First-principles data

hydroxylated α-cristobalite SiO$_2$(101) (single silanols, 4.9 OH/nm²), band of the bend of OH bonded to Si (mixed with the Si-O stretch of OH bonded to Si; one mode per cell) at the reacting site after the step O-HfCl3* + H2S → O-HfCl2(SH)* + HCl (earlier: HfCl4 binds at O-H and loses Cl as HCl), 1.6 nm² per periodic cell / PBEsol (remark: not checked against measurements; the product may have lower forms) / out-of-plane IR intensity per cell: 23 km/mol
clean Si(001)-2×1, band of the bend of GeH bonded to Ge and two Si (2 modes per cell) at the reacting site after the step Ge2H6(g) → Ge2H5* + H* (at the two atoms of one dimer (bare Ge and bare Ge)), 2.4 nm² cell / PBEsol (remark: not checked against measurements; the product may have lower forms; rough, from few k-points) / in-plane infrared intensity I$_x$ + I$_y$ per cell: 630 km/mol